DFT results

formula; symmetry; case; method; result
triclinic Ge3N8SnZn4; P1; -; PET-OMat-S+D3(BJ) (machine-learned potential); volume 12.0 A^3/atom
Ti6Ru5Ir; Immm; (001) surface, 6.5 Å film; MS-PBEl; mean density of states in a window of roughly ±0.2 eV centred on E_F 0.742 states/eV per atom
orthorhombic Se2Si; -; Ir_{Si} defect, 1 of 12 replaced; optPBE-vdW; "net magnetic moment of the simulation cell (spin only) 1 Bohr magnetons; maximum local spin moment 0.406 Bohr magnetons"
monoclinic C5Nb2Ta2; Cm; -; DFT-r2SCAN; "mean separation ⟨d⟩ between tantalum and its 6 closest neighbors 2.205 Å; mean separation ⟨d⟩ between niobium and its 6 closest neighbors 2.212 Å"